Calculated properties

r2SCAN+rVV10 gives H2 adsorbed on methylated amorphous SiO2 (a model of SiOCH), with 2.8 Si-CH3 and 1.4 OH per nm², carrying the product of O-H* + Ru(C6H6)(chd) → O-Ru(C6H6)(chd·H)* (A = 1.45 nm² per cell) (remark: one patch of a glass that a learned potential made; the slab may have a lower form) a Δμ per cell on adsorption (positive for positive end outward) of -0.01 e Å, a shift in the adsorption energy due to zero-point vibrations of 0.05 eV and an entropy of adsorption in the harmonic approximation at 250 °C and 1 bar of -74 J/(mol K).

r2SCAN+rVV10 gives tris(acetylacetonato)ruthenium adsorbed on β-Si3N4(0001) with mixed OH/NH termination (6.0 and 6.0 groups per nm², respectively) (A = 1.50 nm² per cell) (remark: a lower, reacted state exists; the slab has a lower form) a Δμ per cell on adsorption (positive for positive end outward) of 1.04 e Å, a shift in the adsorption energy due to zero-point vibrations of 0.03 eV and an entropy of adsorption in the harmonic approximation at 250 °C and 1 bar of -230 J/(mol K).